First-principles data

Formula & Space group & Theory & Result \\
\hline
Zr12Co6Sn & Im-3 & r2SCAN & magnetic moment 0.03 μ_B/atom \\
B$_{2}$MoTi$_{2}$ & P4/mbm, No. 127 & r2SCAN & main component V$_{zz}$ of the EFG tensor at Ti 0.14 ×10²¹ V/m²; Ti quadrupolar asymmetry parameter η$_{Q}$ 0.71; magnitude of the Ti quadrupole coupling constant 0.824 MHz; highest Ti NQR frequency 0.167 MHz; main component V$_{zz}$ of the EFG tensor at Mo 10.7 ×10²¹ V/m²; Mo quadrupolar asymmetry parameter η$_{Q}$ 0.00 \\
InLa$_{2}$MgN & P4/mmm, No. 123 & r2SCAN & R(450 nm) 47 %; R(550 nm) 49 %; R(633 nm) 52 %; R(650 nm) 51 % \\
CsGeVI6 & C2 & r2SCAN+U+rVV10 & V atomic magnetic moment μ(V) 2.05 μB \\